Within HSE06, Zn2PbSeS3 (Cm) is found to have an average distance from the Pb site to its 4 nearest neighbors of 2.535 Å.
PbGe9 (Cm, No. 8) was studied in r²SCAN, where its average distance from the Pb site to its 4 nearest neighbors equals 2.681 Å.
Within r²SCAN, PbGeSi (C2/m, No. 12) is found to have an average distance from the Pb site to its 4 nearest neighbors of 2.765 Å.